Computed values

chalcopyrite CdSnAs2 (I-42d), uniaxial strain ε = +1% along [100]; optPBE-vdW; strain energy per atom 0.317 meV/atom; axial stress under uniaxial loading (tensile positive) 0.381 GPa